Simulation summary

crystal  space group  theory  remark  highest Γ-point phonon frequency [cm^-1]
Ba2Ag4Sn3Pb  P-4m2  PET-OMAD-S (machine-learned potential)  without LO-TO splitting  156